Computed values

Mn at the Σ9 (221)[1-10] symmetric tilt grain boundary in bcc Mo, one solute atom per 0.89 nm² | PBEsol (remark: the same calculation in r2SCAN missed its lab check) | segregation energy from a substitutional site in bulk Mo (negative if bound) (most stable site): -1.42 eV